Simulation summary

WC predicts that orthorhombic CuHf₂Ni in Amm2 has a DOS within ~0.2 eV of EF of 0.970 states/eV per atom and a mean carrier speed at the Fermi energy of 2.208 10⁵ m/s. PBEsol gives the orthorhombic AlMo (100) surface in Cmmm (slab thickness = 9.9 Å) (remark: doubtful) a DOS within ~0.2 eV of EF of 0.827 states/eV per atom. PBE gives the trigonal CNNb₂ (11-20) surface in P3m1 (slab thickness = 4.9 Å) a DOS within ~0.2 eV of EF of 0.372 states/eV per atom. PBEsol gives the tetragonal AsCaFe₂P (100) surface in I4mm (slab thickness = 7.7 Å) (remark: doubtful) a DOS within ~0.2 eV of EF of 0.863 states/eV per atom. PBE gives the (11-20) surface of ScAuGe in P63mc (6.5 Å film) a DOS within ~0.2 eV of EF of 0.504 states/eV per atom. PBEsol predicts that the FeB-type hafnium monosilicide (010) surface (slab thickness = 7.5 Å) has a DOS within ~0.2 eV of EF of 0.464 states/eV per atom. PBEsol predicts that the rhombohedral CHfNTi (11-20) surface in R3m (slab thickness = 6.3 Å) has a DOS within ~0.2 eV of EF of 0.434 states/eV per atom. PBE+D3(BJ) gives a 2D sheet of monoclinic NbS₄Ta in P2/m (1-layer slab) a DOS within ~0.2 eV of EF of 0.490 states/eV per atom. WC gives orthorhombic Si₂TaTi in Cmmm a DOS within ~0.2 eV of EF of 0.544 states/eV per atom. rVV10 predicts that a 2D sheet of orthorhombic FeMnSSe in Pmm2 (N = 2 layers) (remark: doubtful: the run may have ended in a false, metastable or unconverged electronic or spin state) has a DOS within ~0.2 eV of EF of 1.044 states/eV per atom, a spin polarization near the Fermi level of -58.20 % and a max. atomic spin moment ms of 1.393 Bohr magnetons. PBE predicts that a (110)-cut slab of indium phosphide (InP) (t ≈ 8 Å, outermost In atoms replaced with Al) has a DOS within ~0.2 eV of EF of 0.288 states/eV per atom. PBE predicts that a (111)-cut slab of gold (Au) (t ≈ 12 Å, outermost Au atoms replaced with Ag) has a DOS within ~0.2 eV of EF of 0.288 states/eV per atom.